DFT results

formula & system & theory & result \\
\hline
gaseous FeF(CO)⁺ & quintet, cation of: carbonylfluoroiron & ωB97X-D3(BJ) & Hirshfeld charge on the Fe atom 0.87 e; Hirshfeld charge on the F atom -0.21 e; Hirshfeld charge on the carbonyl ligand 0.34 e; Hirshfeld spin population on the Fe atom 3.72; Hirshfeld spin population on the F atom 0.23; Hirshfeld spin population on the carbonyl ligand 0.05 \\
gaseous FeCpH(CO)2⁺ & doublet, cation of: dicarbonyl(cyclopentadienyl)hydridoiron & ωB97X-D3(BJ) & Hirshfeld charge on the Fe atom 0.15 e; Hirshfeld charge on the cyclopentadienyl ligand 0.46 e; Hirshfeld charge on the lone H on the central Fe 0.02 e; Hirshfeld charge on each carbonyl ligand 0.18 e; Hirshfeld spin population on the Fe atom 0.94; Hirshfeld spin population on the cyclopentadienyl ligand 0.02 \\